{"compound": "monoclinic zirconium(IV) oxide", "space_group": "#14", "system": "interstitial fluorine adjacent to interstitial hydrogen, charge +1, spin 1/2, about C1 symmetry, nucleus: Zr with 7 O at 2.05 to 2.28 Å, 4.29 Å from the atom with the most spin", "method": "DD-PBE0 on HSE06 geometries", "remark": "the isotropic part is numerically unsure by about 3 MHz; the isotropic part lacks core polarization", "isotropic ⁹¹Zr hyperfine coupling a [MHz]": -9.54}
{"compound": "hafnium zirconate", "space_group": "#7", "system": "substitutional iron on the hafnium site, polar orthorhombic phase, Hf and Zr in alternate (001) planes, charge 0, spin 3, about C1 symmetry, nucleus: Zr with 7 O at 2.02 to 2.29 Å, 3.69 Å from the atom with the most spin", "method": "DD-PBE0 on HSE06 geometries", "remark": "hardly checked against measurements for such a metal; a lower, rearranged state exists; the isotropic part is numerically unsure by about 3 MHz; the isotropic part lacks core polarization", "isotropic ⁹¹Zr hyperfine coupling a [MHz]": -1.54}